Within r²SCAN, a chlorine-for-sulfur substitution (ClS) (3-fold site) in AgPbAsS3 in P21/c, no. 14 (sublattice concentration 1/12) is found to have a unit-cell edge length a of 6.363 Å, a b-axis lattice constant of 12.14 Å, a c-axis lattice parameter of 7.526 Å, an average distance from the dopant site to its 3 nearest neighbors of 2.786 Å and a relative change in mean atomic volume of 2.155 %.

Within GGA-PBEsol, Zr2GaC in P63/mmc, no. 194 is found to have a unit-cell edge length a of 3.294 Å, a c-axis lattice parameter of 14.11 Å, a ρ_calc of 6.616 g/cm³, a mean nearest-neighbour distance of 2.449 Å and a min. internuclear distance of 2.277 Å.

Cr substituting for Mn in MnAl12 in Im-3 (1 in 4) was studied in r²SCAN, where its unit-cell edge length a equals 7.425 Å, its average distance from the dopant site to its 12 nearest neighbors equals 2.648 Å and its relative change in mean atomic volume equals 0.423 %.

Within GGA-PBEsol, a scandium-for-yttrium substitution (ScY) in Y3MnAl3Si2 in P-62m, no. 189 (sublattice concentration 1/9) (remark: not the ground state) is found to have a unit-cell edge length a of 6.796 Å, a c-axis lattice parameter of 4.156 Å, an average distance from the dopant site to its 15 nearest neighbors of 3.160 Å and a relative change in mean atomic volume of -1.265 %.

Sc2WBiO8 in Cmmm was studied in r²SCAN, where its unit-cell edge length a equals 6.712 Å, its b-axis lattice constant equals 6.868 Å and its c-axis lattice parameter equals 6.519 Å.

Within HSE, a lanthanum-for-niobium substitution (LaNb) in ferroelectric LiNbO3 in R3c, no. 161 (sublattice concentration 1/8) is found to have a unit-cell edge length a of 5.205 Å, a c-axis lattice parameter of 14.16 Å, an average distance from the dopant site to its 6 nearest neighbors of 2.342 Å and a relative change in mean atomic volume of 4.849 %.

CdSnWO6 in P42nm, no. 102 was studied in r²SCAN, where its unit-cell edge length a equals 4.840 Å and its c-axis lattice parameter equals 9.520 Å.

Within r²SCAN, Hf2Ta3 in C2/m is found to have a unit-cell edge length a of 13.91 Å, a b-axis lattice constant of 4.782 Å, a c-axis lattice parameter of 2.952 Å, a ρ_calc of 15.26 g/cm³, a mean nearest-neighbour distance of 2.872 Å and a β (conventional cell) of 94.63 °.